Computed values

rev-vdW-DF2 predicts that TiTaS2Te2 in P-6m2 (at 1 GPa) has an average volume per atom of 21.9 Å³ per atom.
PBEsol predicts that Cd4SSeTe2 in Pm (at 1 GPa) has an average volume per atom of 29.5 Å³ per atom.